[rVV10] MoVS₃Te (P3m1, No. 156): lattice constant a = 3.314 Å, lattice constant c = 25.27 Å
[HISS] GaSF (Pnnm, No. 58), 2D slab, number of layers: 2: calculated smallest direct gap = 5.514 eV, hole mass (harmonic mean over directions) = 0.530 m_e
[DFT-r2SCAN] FeIr4Co3 (I4/mmm), neutral Fe-on-Ir antisite, 32-atom cell, from the pure elements: formation energy = -0.4 eV
[vdW-DF] Cs2MgSi (Cmcm): formation energy = -0.2 eV per atom
[MACE-MPA-0 (machine-learned potential)] Ba₂AuP (R-3m, No. 166): lowest optical phonon at the zone centre (negative if imaginary) = 47.37 cm⁻¹
[SevenNet-0 (machine-learned potential)] Ta₂Ni₃Zn (P6₃/mmc, No. 194): formation energy = -0.2 eV per atom
[DFT-PBEsol] Y4As3Sb (Cmmm): formation energy = -1.5 eV per atom
[r2SCAN+SOC] (10-10)-oriented LaPdIn surface (P-62m, No. 189), 13.1 Å thick film: density of states within about 0.2 eV of the Fermi level = 0.750 states/eV per atom
[HISS] (100)-oriented Rb₂CdSnTe₄ surface (I-42m, No. 121), 8.8 Å thick film: ionization potential = 6.1 eV
[DFT-r2SCAN] YCuW₂O₈ (P-1, No. 2): formation energy = -2.5 eV per atom
[BLYP] Mg3ScNi4 (P4/mmm), (110) surface, 8.7 Å film: calculated band gap = 0.0 eV
[DFT-r2SCAN] (100)-oriented Hf₄ZrC₂N₃ surface (C2/m, No. 12), 14.0 Å thick film: surface energy = 2.9 J/m²
[DFT-PBEsol] (110)-oriented Ti₃FeRh₂ surface (P4/mmm, No. 123), 6.2 Å thick film: work function = 4.4 eV
[DFT-PBEsol] Hf5TaRu6 (Immm): volume = 16 Å³ per atom
[DFT (LDA)] Co2Pt, (001) film, about 11 Å thick: net magnetic moment = 1.3 μB per atom
[DFT-r2SCAN] TiTaFeCo (F-43m), (110) surface, 8.4 Å film (remark: doubtful): density of states within about 0.2 eV of the Fermi level = 0.734 states/eV per atom, spin polarisation near the Fermi level = 13.32 %, largest spin moment on one atom = 1.609 μB
[DFT-HSE06] CaSrZnBi₂ (Cmc2₁, No. 36): formation energy = -0.8 eV per atom
[DFT-HSE06] hexagonal BN, substitutional Zn impurity at the B site, 1 in 24: calculated widest gap near the Fermi level = 3.886 eV, calculated gap between filled and empty levels = 0.000 eV, net spin moment of the cell = 1 μB, largest spin moment on one atom = 0.197 μB [observed: undoped BN (hexagonal, P63/mmc): band gap 6.4 eV (approximate)]
[DFT (LDA)] SrCa2Te3 (P-3m1), P substituting for Te (next to 6 Ca), 16.7% P (remark: doubtful: the moment doesn't fit the electron count, so bands are partly filled on this k-mesh): net spin moment of the cell = 0.833 μB, largest spin moment on one atom = 0.201 μB
[HSE06+D3(BJ)] In₂Sb₂SeTe₅ (Cm, No. 8), neutral v_Te (site 3 of 5), 30-site supercell, all Δμ = 0 relative to the elemental phases (remark: doubtful: it includes the strain energy of another functional's geometry): formation energy = 1.8 eV
[DFT-PBEsol] RbLaSe2 (R-3m), (11-20) surface, 8.8 Å film: calculated smallest direct gap = 2.223 eV
[BEEF-vdW] A15 V₃Al, Cr_Al, 1 out of 8 (remark: doubtful: it includes the strain energy of another functional's geometry): substitution energy = 0.2 eV
[mBEEF] YCuAl (P-62m, No. 189): density of states within about 0.4 eV of the Fermi level = 0.499 states/eV per atom
[DFT-HSE06] (100)-oriented Pd₂GeSi surface (P2₁, No. 4), 14.8 Å thick film: work function = 4.6 eV